We ran transition-state theory on r2SCAN+rVV10 with RPBE's prefactor on an Co monomer on Co(101̄0) (remark: this method missed its lab check on barriers) and found that its single-path hopping rate in the second most favorable direction at 25 °C is 1.3e-05 s⁻¹, its single-path hopping rate in the second most favorable direction at 100 °C is 0.037 s⁻¹, its single-path hopping rate in the second most favorable direction at 250 °C is 320 s⁻¹ and its single-path hopping rate in the second most favorable direction at 400 °C is 49000 s⁻¹.
We ran LAK on r2SCAN geometries on an O atom (bonded to 2 In and 2 Ga at 2.03 to 2.12 Å) in a-InGaO (In:Ga = 1:2) (quenched structure 2, no defects) (remark: such values missed their lab check; a learned potential made the glass) and found that its ¹⁷O QCC (C_Q) is -2.20 MHz.
When the point defect Se_O in monoclinic hafnia (P2₁/c) (on O bonded to 4 Hf at 2.20 Å on average, magnetization 0 μB per cell at charge +4 and 1 μB per cell at charge +3, not the lowest-energy form at charge +3) is calculated with HSE06 + one-dimensional multiphonon theory (remark: it has rearranged away from the named sites; one charge is never the lowest (negative U); the host also self-traps holes; the repulsion is overstated; depends on where the coupling is taken; such values missed their lab check badly, and real capture can be far faster), the σ_p (direct multiphonon, 300 K, q = +3) is 1.1e-22 cm², the σ_p (direct multiphonon, 450 K, q = +3) is 1.3e-21 cm², the C_p (300 K, direct multiphonon capture, defect charge q = +3 before capture) is 7e-16 cm³/s and the local Arrhenius activation energy of the cross-section for capturing a hole at charge +3, near 300 K is 0.17 eV.
We ran r2SCAN-D4//ωB97X-D3(BJ) on the reaction SiF(NH₂)₃(g) → Si(NH₂)₃(g) + F(g) (remark: not checked against measurements) and found that its D_0 is 6.86 eV.
When Y_Hf–V_O complex at the 180° (100) domain wall in orthorhombic Pca2_1 HfO₂ (with the tetragonal pattern reversed and the polar layers in register, charge +1, defect at (0, 0, 0) and (-0.25, -0.25, 0.25) of the non-polar parent's cell, 3-fold O site, one defect per 51 Å² of wall) is calculated with r2SCAN on r2SCAN+rVV10 geometries (remark: not checked against measurements; the wall slides freely from some places; the wall is held partway through a step, so it depends on the defects' spacing; uncorrected for its images' field, which can attract the wall), the binding energy of the defect to the domain wall, positive for attraction is 1.173 eV.
When an O atom (bonded to 1 Ga and 3 Zn at 1.88 to 2.10 Å) in a-InGaZnO (In:Ga:Zn = 1:3:2) (quenched structure 5, no defects) is calculated with r2SCAN with semicore states (remark: such values missed their lab check; a learned potential made the glass), the ¹⁷O QCC (C_Q) is 2.79 MHz.
When Pca2₁ Hf₀.₅Zr₀.₅O₂:N (3.12% anion-site substitution, 1.56% of O sites vacant for charge compensation) (zero external stress, single Hf₁₆Zr₁₆O₆₁N₂ SQS cell, concerted ferroelectric switching by O migration across the cation layers via Pbcm) is calculated with r2SCAN+rVV10 (remark: not checked against measurements), the ΔE_sw (switching barrier) is 163.8 meV per formula unit, the end-point energy difference of the switching path (final minus initial) at fixed dopant arrangement is 18.0 meV per formula unit and the spontaneous polarization P_s (half the switched charge along c) is 67.3 μC/cm².
We ran ωB97M-V/SMD//B3LYP-D4 on the first transition state in the aqueous cleavage of the Si-Si bond of Si(OH)3-SiH3 (a cluster model of silicon) by OH⁻ (1 further explicit water, etchant at 1 mol/L, associative path; at this point: Si-O forms and H transfer) and found that its Wiberg bond index (WBI) for the Si-Si bond to the departing group is 0.88, its net atomic charge of the silicon centre from intrinsic atomic orbitals is 1.54 e, its IAO charge q(Si) of the leaving atom is 0.26 e and its bond order (Wiberg) of the nascent Si–O bond is 0.22.
We ran rev-vdW-DF2//r2SCAN+rVV10 on HfI4 adsorbed on amorphous SiO2 with 4.1 OH per nm² (coverage 0.69 per nm², intact) (remark: the same calculation in r2SCAN+rVV10 missed its lab check; one small patch, and a learned potential made the glass; the surface is metastable, as it has a lower form) and found that its adsorption energy (negative if bound) is -1.10 eV.
When cleavage of the Ru(CO)–CO bond in gas-phase Ru(CO)₂ is calculated with r2SCAN-D4//ωB97X-D3(BJ) (remark: not checked against measurements), the D_0 is 2.06 eV.
When the reaction C6H6N* + H2O → aniline + OH* at a full inhibitor layer of aniline (bound by aniline + OH* → C6H6N* + H2O; 3.6 per nm²) on wz-CoO(0001) with 5.7 bridging OH nm⁻², as a model of the native oxide on cobalt (in-plane cell area 1.40 nm²) is calculated with HSE06-D3(BJ)//r2SCAN+rVV10 (remark: r2SCAN+rVV10 missed its lab check on layers' densities and losses), the TS energy relative to separated reactants is -0.53 eV, the ΔE_rxn (separated reactants → adsorbed products) is -0.55 eV, the reaction energy including product desorption, relative to the separated reactants is 0.41 eV, the reaction energy including product desorption, relative to the separated reactants, with the surface annealed is -0.04 eV and the by-product desorption energy is 0.96 eV.
When a Zn atom (bonded to 4 O; 3.35 Å from the defect) at an O vacancy holding one H (charge -1; as H on metal; the missing O was bonded to 3 Ga; nearest metals Ga at 1.9 Å, Ga at 2.4 Å, Ga at 2.5 Å, Ga at 2.7 Å and Zn at 3.4 Å) in non-crystalline InGaZnO₄ formed by cooling at 3 kelvin per picosecond is calculated with DFT-r2SCAN (remark: not checked against measurements; a learned potential made the glass; it may ionize in a larger cell; metals trap two of the electrons, and in HSE06 such forms are almost never as stable as charge +1; without the cell's charged background, about 0.2 eV higher per unit of positive charge; with the core hole its sign may differ), the initial-state ΔBE(Zn 1s) vs. the Zn mean in the defect-free film is -0.48 eV and the change in the atom's initial-state Zn 1s binding energy on introducing the defect is 0.11 eV.
We ran r2SCAN+rVV10 on the etch step *RuCl2 + *Cl → RuCl3(g) (the Ru is an adatom, and takes Cl from the terrace) on Ru(0001) with its terrace covered by 4.0 Cl per nm² (1.01 nm² slab cell) (remark: not checked against measurements; other bonds change too) and found that its reaction energy with the adsorbed products as the final state is 0.40 eV.
When an O atom (in C2H5O3Zn; bonded to O and C) of the adsorbed product of the step O-ZnEt* + O3 → O-Zn(CH2CH2-OOOH)* (earlier: ZnEt2 binds at O-H and loses Et as C2H6) on (0001)-oriented wurtzite-phase ZnO, surface-hydroxylated to 5.6 bridging OH groups/nm² (surface coverage 0.92 nm⁻²) is calculated with r2SCAN ΔSCF on r2SCAN+rVV10 geometries (remark: its lab check passed, but had no case like this; the slab has an unscreened polarization field; the product may have lower forms; less sure, as electrons probably drifted into a level that the hole pulls down), the O 1s XPS shift due to final-state effects, measured from the substrate's own peak is 0.75 eV.
When a shorted MFM stack of NiAl(110)/o-ZrO₂(001) (Pca21)/NiAl(110) (8-cation-layer monodomain film, abrupt interfaces, CsCl-type NiAl electrodes strained to match, cubic fluorite as the polarization reference) is calculated with RPBE on r2SCAN+rVV10 geometries (remark: the same calculation in r2SCAN+rVV10 missed its lab check; the electrode is strained by up to 7.8%; an electrode reconstructed; includes any change in the interface's bonding), the change in the interfacial barrier E_C − E_F on ferroelectric switching (P away from minus toward the electrode) is 0.35 eV.
We ran DFT-r2SCAN on an O atom (bonded to 2 In and 1 Zn at 2.00 to 2.10 Å) in amorphous In-Ga-Zn oxide (In:Ga:Zn = 2:1:2) (defect-free, quenched sample 1) (remark: such values missed their lab check; a learned potential made the glass) and found that its ¹⁷O QCC (C_Q) is -3.12 MHz and its electric field gradient asymmetry parameter is 0.36.
We ran ωB97X-D3(BJ) on gaseous MoO2(OMe)2⁻ (doublet, anion of: dimethoxodioxomolybdenum) and found that its charge on the Mo atom from Hirshfeld population analysis (HPA) is 0.76 e, its q_Hirshfeld of each terminal O on the central Mo is -0.52 e, its minimum q_Hirshfeld among the OMe ligands is -0.39 e, its max q_Hirshfeld(OMe ligand) is -0.34 e, its Hirshfeld spin population on the Mo atom is 0.80 and its integrated spin density per monoatomic O ligand of the central Mo (Hirshfeld partitioning) is 0.03.
When a peroxide defect formed by hole self-trapping (charge state +2) in amorphous In-Ga-Zn-O (In:Ga:Zn = 3:1:1) (mean value for sites at the upper valence band edge, Fermi level at E_c, measured from the defect-free film) is calculated with HISS (remark: a learned potential made the glass; not checked against measurements, and a related check on crystals missed), the defect formation energy, q = +2 is 3.66 eV.
We ran LDA on r2SCAN+rVV10 geometries on a shorted capacitor of polar (Pca21) Hf0.5Zr0.5O2 (001) between Mo(110) electrodes (8 cation planes thick, ordered alloy, bcc Mo strained to fit the film, abrupt single-domain model, polarization counted from cubic fluorite, with 1/2 O added and 1/2 H added for each outermost cation at its top interface, at the bottom electrode) (remark: the same calculation in r2SCAN+rVV10 missed its lab check; includes any change in the interface's bonding) and found that its change in the interfacial barrier E_C − E_F on ferroelectric switching (P away from minus toward the electrode) is 0.18 eV.
We ran r2SCAN+rVV10 on rescaled rev-vdW-DF2 geometries on Zn in place of one Si atom 5.4 Å below the Sc-terminated ScSi(010) surface (axes c < a < b) (remark: the same calculation in rev-vdW-DF2 missed its lab check on pure metals; run without spin, though it may be magnetic) and found that its substitutional energy of Zn at the Si site (μ_Zn and μ_Si from the pure solids) is 1.03 eV.
When gaseous [CuI]2 (name: copper monoiodide dimer) is calculated with binary-encounter-Bethe (BEB) theory on Hartree-Fock orbitals with an ωB97M-V threshold (remark: not checked against measurements; Hartree-Fock's electronic state may differ from DFT's), the total electron impact ionisation cross-section at 10 eV is 0.349 Å², the total electron impact ionisation cross-section at 12 eV is 1.75 Å², the total electron impact ionisation cross-section at 15 eV is 4.10 Å², the total electron impact ionisation cross-section at 20 eV is 7.51 Å², the total electron impact ionisation cross-section at 30 eV is 11.6 Å² and the total electron impact ionisation cross-section at 50 eV is 14.7 Å².
We ran r2SCAN+rVV10 on the etch step (*Si)2(*SiH)Si(NH2) + HBr(g) → (*Si)2SiBr(NH2) + *SiH2 (HBr breaking the Si-Si dimer bond) on Si(100)-(2×1), with one NH2 and one H on each dimer, and every NH2 on the same side of the row (1.18 nm² cell) and found that its product Si-Br bond length (new bond) is 2.29 Å and its product Si-H bond length (new bond) is 1.48 Å.
We ran DFT-PBEsol on P21/c HfO₂ co-doped with 12.5% Y and 6.25% Ce on the cation sublattice, charge-compensated by vacancies on 3.12% of O sites (no applied stress, one SQS realization with cell contents Hf₂₆Y₄Ce₂O₆₂) (remark: not checked against measurements) and found that its average high-frequency dielectric constant ε_∞ is 4.94.
When an orthorhombic (Pca2_1) Hf₀.₅Zr₀.₅O₂(001) ferroelectric capacitor with Pt(111) electrodes at zero bias (t_FE = 8 cation layers, ordered cations, fcc-Pt strained to the FE lattice, abrupt monodomain model, P vs. cubic fluorite, layer 1 at the interface P points away from) is calculated with r2SCAN+rVV10 (remark: not checked against measurements; the electrode is strained by up to 5.7%; an electrode reconstructed), the layer-averaged cation Bader charge (cation layer 7) is 2.67 e and the layer-averaged cation Bader charge (cation layer 8) is 2.50 e.